## Hf2Ni3Al5 [Cmc21], (111) surface, no spin
DFT (r2SCAN) results
surface energy γ: 2.10 J/m2

## AgSe₃SrY [Cmcm, no. 63], (001)-oriented surface
DFT (r2SCAN) results
surface energy γ: 0.52 J/m2

## PbSnS2 [Pmn21], (120) surface
r2SCAN+rVV10 results
surface energy γ: 0.55 J/m2

## S₄SiSr₂ [P2₁/m, no. 11], (101̄)-oriented surface
r2SCAN+rVV10 results
surface energy γ: 0.44 J/m2

## Ag₂BeSiTe₄ [I4̄, no. 82], (121)-oriented surface
r2SCAN+rVV10 results
surface energy γ: 0.50 J/m2

## Ba₈O₄₇Pt₈SeTe₈ [P1, no. 1], (101̄)-oriented surface
DFT (r2SCAN) results
remark: may be polar
surface energy γ: 0.99 J/m2

## CdS₄Sr₃ [P4̄3m, no. 215], (210)-oriented surface
DFT (r2SCAN) results
surface energy γ: 0.52 J/m2

## Y2AsSe [P4/mmm], (110) surface
DFT (r2SCAN) results
surface energy γ: 0.67 J/m2

## GeZr₃ [P4₂/n, no. 86], (120)-oriented surface
DFT (r2SCAN) results
surface energy γ: 1.77 J/m2

## CdMg₂Se₃ [Cc, no. 9], (331̄)-oriented surface
DFT (r2SCAN) results
surface energy γ: 0.48 J/m2

## HgSnS3 [P21/m], (001) surface
r2SCAN+rVV10 results
surface energy γ: 0.20 J/m2

## As₃LaTh₂ [Immm, no. 71], (010)-oriented surface
r2SCAN+rVV10 results
surface energy γ: 0.97 J/m2

## ZrTi3 [P63/mmc], (11-22) surface
DFT (r2SCAN) results
surface energy γ: 2.12 J/m2

## La₅Si₄ [P4₁2₁2, no. 92], (110)-oriented surface
DFT (r2SCAN) results
surface energy γ: 0.93 J/m2

## rhombohedral BiFeO3 [R3c], (11-20) surface
r2SCAN+rVV10 results
surface energy γ: 1.32 J/m2

## O₅SSc₂ [P2₁/c, no. 14], (100)-oriented surface
DFT (r2SCAN) results
surface energy γ: 0.61 J/m2